First-principles data

## bcc W(110) surface, 8.9-Å-thick slab
revPBE results
remark: doubtful: it includes the strain energy of another functional's geometry
specific surface energy: 3.10 J/m2
measured: W (Im-3m): mean surface energy = 2.8 J/m² (crystal-vapor)

## PdSb2 (C2/c), (001) surface, 9.0 Å film
MACE-MPA-0 (machine-learned potential) results
specific surface energy: 0.56 J/m2

## rock salt MgO(001) surface, 12.6-Å-thick slab
PW91 results
specific surface energy: 0.91 J/m2
measured: surface energy = 1.2 J/m² (rock-salt, (001) face)

## Ga2AlAs2Sb (Pmn21), (100) surface, 8.2 Å film
PBEsol results
specific surface energy: 0.64 J/m2

## GeSiN2O (P21), (001) surface, 4.8 Å film
MACE-MPA-0 (machine-learned potential) results
specific surface energy: 1.36 J/m2

## LiNbO3-type LiO3Ta(11-20) surface, 10.3-Å-thick slab
PBE results
remark: doubtful: it includes the strain energy of another functional's geometry
specific surface energy: 1.19 J/m2

## GeSi3C3Sn (P3m1), (11-20) surface, 5.0 Å film
PBEsol results
specific surface energy: 1.22 J/m2

## In5P3Sb2 (I-4m2), (100) surface, 4.3 Å film
PET-OMAD-S (machine-learned potential) results
specific surface energy: 0.47 J/m2

## alpha-cristobalite O2Si(100) surface, 10.2-Å-thick slab
PBE results
specific surface energy: 1.92 J/m2
measured: O2Si (phase not stated): mean surface energy = 0.2577 J/m² (powder, filler surface in air, sum of dispersion and polar components, gravimetric wetting measurement)

## ordered Hf0.2Zr0.8O2(100) surface (No. 87), 8.0-Å-thick slab
MACE-MPA-0 (machine-learned potential) results
specific surface energy: 1.97 J/m2

## NbO8TaVW(100) surface (No. 44), 10.0-Å-thick slab
PET-MAD-S 1.6 (machine-learned potential) results
specific surface energy: 1.48 J/m2

## Nb2Ru9Ta(0001) surface (No. 164), 13.3-Å-thick slab
PW91 results
remark: doubtful: it includes the strain energy of another functional's geometry
specific surface energy: 2.30 J/m2

## ordered Sn0.5Ge0.5O2(001) surface (No. 14), 7.5-Å-thick slab
PBE results
specific surface energy: 1.23 J/m2

## ordered TaAs0.5P0.5(010) surface (No. 44), 5.1-Å-thick slab
PBEsol results
specific surface energy: 2.91 J/m2

## Zr3CN2 (Immm), (010) surface, 9.3 Å film
PBEsol results
remark: doubtful: it includes the strain energy of another functional's geometry
specific surface energy: 1.64 J/m2

## LiAg (I41/amd), (001) surface, 6.0 Å film
PET-MAD-S 1.6 (machine-learned potential) results
specific surface energy: 0.72 J/m2

## Ge2NiPt(010) surface (No. 11), 5.5-Å-thick slab
PBE results
specific surface energy: 1.22 J/m2

## columbite-type O2Sn(001) surface, 5.3-Å-thick slab
rigid-ion Morse (force field) results
specific surface energy: 1.89 J/m2

## ordered In0.25Ga0.75As0.5Sb0.5(11-20) surface (No. 156), 8.6-Å-thick slab
PBE results
specific surface energy: 0.28 J/m2

## Mg2ZnO3 (P-3m1), (10-10) surface, 10.4 Å film
PBEsol results
specific surface energy: 2.69 J/m2

## CHfNTi(11-20) surface (No. 160), 6.3-Å-thick slab
r²SCAN+SOC results
remark: doubtful: it includes the strain energy of another functional's geometry
specific surface energy: 3.30 J/m2

## CaF2-type NiSi2(111) surface, 9.3-Å-thick slab
LDA results
remark: doubtful: it includes the strain energy of another functional's geometry
specific surface energy: 1.33 J/m2

## As2CuY(100) surface (No. 129), 5.8-Å-thick slab
PBE results
remark: doubtful: it includes the strain energy of another functional's geometry
specific surface energy: 1.25 J/m2

## ordered Zr0.5Ti0.5Si(100) surface (No. 31), 5.6-Å-thick slab
WC results
remark: doubtful: it includes the strain energy of another functional's geometry
specific surface energy: 2.09 J/m2